DFT results

[r2SCAN meta-GGA] monoclinic LaCl2F (space group C2/c), no spin: volumetric mass density = 3.94 g/cm³, cohesive energy per atom = 5.20 eV/atom
[r²SCAN+U+rVV10] monoclinic FeCaF5 (space group C2/c): volumetric mass density = 3.16 g/cm³, decomposition energy ΔEd (compound minus competing phases) = 28 meV/atom; vs measured: FeCaF5 (P21/c): density = 3.22 g/cm³
[GGA-PBE] ZnIn2S4 (space group C2/m): volumetric mass density = 4.70 g/cm³, decomposition energy ΔEd (compound minus competing phases) = 122 meV/atom, cohesive energy per atom = 3.09 eV/atom; vs measured: ZnIn2S4 (layered hexagonal): density = 4.38 g/cm³
[r2SCAN meta-GGA] monoclinic Ca2P2S6 (space group P2_1/c): volumetric mass density = 2.50 g/cm³, decomposition energy ΔEd (compound minus competing phases) = -126 meV/atom, cohesive energy per atom = 4.11 eV/atom
[r2SCAN meta-GGA] hexagonal GaPtTi (space group P6_3/mmc): volumetric mass density = 11.32 g/cm³, decomposition energy ΔEd (compound minus competing phases) = 17 meV/atom, cohesive energy per atom = 5.29 eV/atom, DOS(EF) = 0.47 per eV per atom
[r²SCAN+rVV10] monoclinic SnLu2Te4 (space group C2/m): volumetric mass density = 6.99 g/cm³, decomposition energy ΔEd (compound minus competing phases) = 34 meV/atom, cohesive energy per atom = 4.39 eV/atom
[r²SCAN+U] rhombohedral AlCrB2O6 (space group R-3): volumetric mass density = 3.94 g/cm³, decomposition energy ΔEd (compound minus competing phases) = 0 meV/atom
[GGA-PBE] Os2RbO6 β-pyrochlore: volumetric mass density = 7.02 g/cm³, decomposition energy ΔEd (compound minus competing phases) = -43 meV/atom, cohesive energy per atom = 5.27 eV/atom, DOS(EF) = 0.30 per eV per atom
[r²SCAN+U+rVV10] VO2F (space group Cm): volumetric mass density = 3.71 g/cm³, decomposition energy ΔEd (compound minus competing phases) = 85 meV/atom
[PBE+U] monoclinic VMn2Mg3O6 (space group C2/m): volumetric mass density = 4.41 g/cm³
[r2SCAN meta-GGA] LiY2CuGe2 (space group Pmmn): volumetric mass density = 5.59 g/cm³, cohesive energy per atom = 4.35 eV/atom, DOS(EF) = 0.14 per eV per atom
[r2SCAN meta-GGA] cubic InAg4Sm (space group F-43m): volumetric mass density = 9.48 g/cm³, decomposition energy ΔEd (compound minus competing phases) = 10 meV/atom, DOS(EF) = 0.03 per eV per atom
[r2SCAN meta-GGA] hexagonal SnAuLa (space group P-6m2), no spin: volumetric mass density = 9.42 g/cm³, cohesive energy per atom = 4.45 eV/atom, DOS(EF) = 0.711 per eV per atom
[r2SCAN meta-GGA] orthorhombic Pb2SmLi4 (space group Imma): volumetric mass density = 6.21 g/cm³, decomposition energy ΔEd (compound minus competing phases) = 100 meV/atom, DOS(EF) = 0.23 per eV per atom
[r2SCAN meta-GGA] LiAlS2 (space group I41/amd): volumetric mass density = 2.56 g/cm³, decomposition energy ΔEd (compound minus competing phases) = 149 meV/atom, cohesive energy per atom = 4.10 eV/atom
[r²SCAN+D4] orthorhombic C3H3S2Cl (space group Cmcm): volumetric mass density = 1.65 g/cm³, decomposition energy ΔEd (compound minus competing phases) = 167 meV/atom